Simulation summary

According to PET-OMat-S (machine-learned potential), Au2Ni3Ti [Cmmm, no. 65] (remark: without LO-TO splitting) has a highest-frequency Γ mode without LO–TO splitting of 257 1/cm.